{"formula": "otherwise clean Si(001)-(2×1) surface", "case": "band of the Sn-H stretch of SnH bonded to three Si (one mode per cell) at the reacting site before the step Cl* + H* → HCl(g) (at neighbouring atoms of two dimers in one row (Si-Cl and Sn-H)), cell covering 2.4 square nanometres", "xc": "r2SCAN+rVV10", "remark": "not checked against measurements; this method's intensities are noisy on Si and Ge, and weak ones by twofold or more", "surface-normal component of the infrared intensity per cell [km/mol]": 32}
{"formula": "SiO2(101) (α-cristobalite, 4.9 single silanols/nm²)", "case": "band of the torsion of OH bonded to Si (one mode per cell) at the reacting site before the step O-HfCl3* + H2S → O-HfCl2(SH)* + HCl (earlier: HfCl4 binds at O-H and loses Cl as HCl), cell covering 1.6 square nanometres", "xc": "r2SCAN+rVV10", "remark": "not checked against measurements", "surface-normal component of the infrared intensity per cell [km/mol]": 3.5}